Computed values

Crystal & Space group & Method & Result \\
\hline
Cu3Sn2O5 & C2/m & r²SCAN+rVV10 & net magnetic moment 0.0 μB per atom \\
Cu2PtSi & Pmmn & r2SCAN & calculated band gap 0.0 eV \\